Computed values

GaAgI₄ [I4̄], at p = 3 GPa by PBEsol => volume 32.2 Å³/atom
InTiSc [Cmcm] by PET-OMat-S (machine-learned potential) => volume 21.1 Å³/atom
Mo₄TaW [Cmmm] by PET-MAD-S 1.6 (machine-learned potential) => volume 16.1 Å³/atom
RuW₂Mo₃ [P4/mmm] by TPSS => volume 15.4 Å³/atom